DFT results

Calculations on a neutral Ta-on-Hf antisite (site 3 of 4) in Hf4TaSSe9 (space group P1) (30-atom cell) with r²SCAN+D3(BJ) yield an electronic density of states near the Fermi level (within about 0.4 eV) of 0.220 states/eV per atom.

Calculations on yttrium on the hafnium site (12-fold site) in Hf5Te4 (space group I4/m, No. 87) (with 10% yttrium) with SG4 yield an electronic density of states near the Fermi level (within about 0.4 eV) of 0.624 states/eV per atom.

Calculations on a neutral Al-on-Ni antisite (4-fold site) in YNi2Al2 (space group I4/mmm) (30-atom cell) with HSE06 yield an electronic density of states near the Fermi level (within about 0.4 eV) of 0.524 states/eV per atom.

Calculations on Ti2Rh (space group I4/mmm) with TM yield an electronic density of states near the Fermi level (within about 0.4 eV) of 0.606 states/eV per atom.

With HLE17, we obtain for Fe substituting for Ga in hexagonal GaTe (space group P63/mmc) (1 in 16) an electronic density of states near the Fermi level (within about 0.4 eV) of 0.158 states/eV per atom, a near-EF spin polarization of -31.36 %, a total spin magnetic moment of the cell of 3.217 Bohr magnetons and a maximum site-projected spin moment of 3.176 Bohr magnetons.

With r2SCAN, we obtain for neutral antisite nickel on the gold sublattice in AuNi4Sc (space group F-43m, No. 216) (24-atom simulation cell) an electronic density of states near the Fermi level (within about 0.4 eV) of 0.969 states/eV per atom, a near-EF spin polarization of -47.86 %, a total spin magnetic moment of the cell of 6.255 Bohr magnetons and a maximum site-projected spin moment of 0.910 Bohr magnetons.

Calculations on Ga4PtRh (space group P4/mmm, No. 123) with HSE06 yield an electronic density of states near the Fermi level (within about 0.4 eV) of 0.377 states/eV per atom.

With r2SCAN, we obtain for antimony on the lead site (6-fold site) in Pb2Pd3Se2 (space group R-3m, No. 166) (site fraction 1/8) an electronic density of states near the Fermi level (within about 0.4 eV) of 0.317 states/eV per atom.

Calculations on a neutral missing selenium atom (site 2 of 2) in Y6SiAs2Se3 (space group C2/m, No. 12) (36-atom simulation cell) with PBEsol yield an electronic density of states near the Fermi level (within about 0.4 eV) of 0.310 states/eV per atom.

Calculations on zinc on the palladium site (site 4 of 4) in InPd9Nb2 (space group P4/mmm, No. 123) (site fraction 1/18) with r2SCAN yield an electronic density of states near the Fermi level (within about 0.4 eV) of 0.748 states/eV per atom.

Calculations on gallium on the silicon site (site 1 of 10) in GeSi13C2 (space group Cm, No. 8) (site fraction 1/26) with r2SCAN yield an electronic density of states near the Fermi level (within about 0.4 eV) of 0.121 states/eV per atom.

Calculations on neutral antisite zirconium on the silver sublattice in AgPtZr4 (space group P4/mmm, No. 123) (24-atom simulation cell) with HSE06 yield an electronic density of states near the Fermi level (within about 0.4 eV) of 0.622 states/eV per atom.